[DFT-r2SCAN] α-quartz SiO₂ (P3₂21, #154), Sn(Si)-Hᵢ pair, energetically preferred configuration in each charge state (remark: depends on the cell's size; not checked against measurements): linear pressure coefficient of ε(0/-1) − E_VBM = 92 meV/GPa, shift per unit pressure of the (0/-1) trap depth measured from the conduction band edge, E_C − E_T = 1 meV/GPa